{"formula": "SiMe3Cl adsorbed on bare wurtzite ZnO(10-10)", "case": "coverage 0.75 per nm², intact", "xc": "r²SCAN+rVV10", "remark": "at best metastable, as a reacted form is lower in r2SCAN+rVV10", "net Bader charge on the adsorbate [e]": 0.08, "vacuum level shift on adsorption [eV]": -0.86}
{"formula": "adsorbed SiH2Cl2 on Co/Si-terminated CoSi(100)", "xc": "rev-vdW-DF2", "remark": "some starts fell apart, so it may be short-lived", "zero-point energy change on adsorption [eV]": -0.01, "net Bader charge on the adsorbate [e]": -0.24, "work function change on adsorption (one adsorbate per 1.17 nm²) [eV]": 0.33, "highest harmonic wavenumber of the adsorbate [cm-1]": 2144}
{"formula": "diamond cubic Si", "sg": "Fd-3m", "case": "Pt on Si's site", "xc": "r²SCAN with HSE06 band edges", "remark": "not converged with the cell's size; unreliable, as a larger cell changes the relaxation energy greatly", "mean phonon energy (electron capture at charge +1) [meV]": 34}
{"formula": "Ru(0001)-(1×1)-H with H in all fcc hollows", "case": "C atom (bonded to H and 2 C, and to 2 Ru of the surface) of intact adsorbed 3-hexyne, coverage 0.99 per nm²", "xc": "PBEsol ΔSCF on r²SCAN+rVV10 geometries", "remark": "not checked against measurements; at best metastable, as a reacted form is lower; a bond of the surface opens", "core-level C 1s binding-energy shift (relative to C bonded to 2 C in gaseous hexyne, after adding the adsorbate-free surface's work function) [eV]": -0.59}
{"formula": "w-Al0.75Sc0.25N with Be at 18.8% of the metal sites and charge-balancing vacancies at 6.25% of the N sites", "case": "stress-free, one quasi-random Al27Sc12Be9N45 cell, uniform polarization reversal through the layered hexagonal structure", "xc": "HSE06 on r²SCAN+rVV10 geometries", "remark": "not checked against measurements", "switching barrier [meV per formula unit]": 95.5}
{"formula": "the reaction COOH* → CO2* + H* on Mo(110)", "xc": "harmonic transition-state theory on rev-vdW-DF2", "remark": "this method missed its lab check on barriers", "log10 of the forward rate constant in s⁻¹ (200 °C)": 7.1, "log10 of the forward rate constant in s⁻¹ (300 °C)": 8.1, "log10 of the forward rate constant in s⁻¹ (400 °C)": 8.8, "log10 of the backward rate constant in s⁻¹ (300 °C, per site at unit coverages)": 0.3}
{"formula": "hcp Ru(0001) / 7.3 C atoms per nm² / CsCl-type NiAl(110) junction", "case": "listed from the bottom up, matched at 13:7 surface cells, strained by up to 1.1%, close-packed rows parallel", "xc": "r2SCAN", "remark": "an idealized interface; a lower structure may exist", "mean Bader charge of the interlayer's C atoms [e]": -0.92, "shortest C-Al distance [Å]": 2.18, "shortest C-Ni distance [Å]": 1.87, "shortest C-Ru distance [Å]": 1.95}
{"formula": "a-Al2O3 with 7.2 F/nm²", "case": "ligand transfer F* + SiCl2(CH3)2 → Cl* + SiFCl(CH3)2, which hands Cl to a top Al atom (originally bonded to 2 O and 2 F), 1.11 nm² cell", "xc": "r²SCAN+rVV10", "remark": "one patch of a glass that a learned potential made; the surface is metastable, as it has a lower form", "length of the new Cl-Al bond in the product [Å]": 2.08}
{"formula": "Pt2 cluster adsorbed on the bare TiN(111) surface with Ti termination", "case": "lowest form found, unreacted with the surface", "xc": "RPBE", "remark": "the same calculation in r2SCAN+rVV10 missed its lab check; the slab's magnetism may be an artefact", "binding energy per atom against isolated adatoms (positive if bound) [eV]": 0.02, "energy to detach one atom as an isolated adatom [eV]": 0.03, "energy per atom relative to the bulk metal [eV]": -1.36, "binding energy per atom against free atoms (positive if bound) [eV]": 6.19}
{"formula": "gas-phase proton-transfer reaction MoCl4 + CH3OH → Mo(CH3O)Cl3 + HCl", "xc": "ωB97M-V//ωB97X-D3(BJ)", "remark": "this method missed its lab check on transition metals' reaction enthalpies", "reaction enthalpy at 298 K [kJ/mol]": 8.7, "Gibbs energy of reaction at 100 °C and 1 bar [kJ/mol]": 7.1, "Gibbs energy of reaction at 200 °C and 1 bar [kJ/mol]": 7.1, "Gibbs energy of reaction at 300 °C and 1 bar [kJ/mol]": 7.0, "Gibbs energy of reaction at 400 °C and 1 bar [kJ/mol]": 6.8}
{"formula": "amorphous indium gallium zinc oxide with an atomic ratio of In:Ga:Zn = 5:1:6", "case": "In atom (bonded to 6 O; 2.53 Å from the defect) at interstitial H (charge -1; as a hydroxyl; nearest metals In at 2.2 Å, Zn at 2.4 Å, Zn at 2.5 Å, In at 2.5 Å and In at 2.9 Å)", "xc": "r2SCAN", "remark": "such values missed their lab check, which had only other elements; a learned potential made the glass; metals trap two of the electrons, and in HSE06 such forms are almost never as stable as charge +1; includes a lasting rearrangement of the glass", "quadrupole coupling C_Q of ¹¹⁵In [MHz]": -175, "field-gradient asymmetry η": 0.65}
{"formula": "Sc(cyclo[CCHCHCHCH])Cp2 adsorbed on Al/Sc-terminated Al3Sc(111)", "xc": "rev-vdW-DF2", "remark": "the surface itself rearranges", "net Bader charge on the adsorbate [e]": -1.25, "work function change on adsorption (one adsorbate per 2.03 nm²) [eV]": -0.58, "highest harmonic wavenumber of the adsorbate [cm-1]": 3144}